Calculations on Ni2TiAl (Fm-3m) (pair: Al Ti) with PET-OMATPES, in a cluster expansion (on structures that the potential relaxed and DFT didn't) yield a disordering temperature by a cluster expansion of 3603 K, a temperature of full disorder by a cluster expansion of 3729 K, a share of antisites at 1000 K by a cluster expansion of 0.0 % and an ordering energy by a cluster expansion of 100 meV per atom.